Crystal; System; Method; Smallest Si-Mo spacing around the Si solute [Å]; net atomic charge of the Si solute (Bader) [e]; V_Voronoi of the Si solute [Å^3]
Si at the Σ13 (510)[001] STGB in bcc Mo; ground-state solute position, one solute per 0.76 nm² of boundary; r2SCAN; 2.47; -0.72; 12.6